PtPd5Mg2B [I4mm]
functional: r²SCAN
mass per unit volume: 9.961 g/cm^3
average nearest-neighbour interatomic distance: 2.241 Å
a-axis length: 5.714 Å
lattice parameter c: 8.033 Å
average Pt nearest-neighbor distance: 2.051 Å
average Pd nearest-neighbor distance: 2.074 Å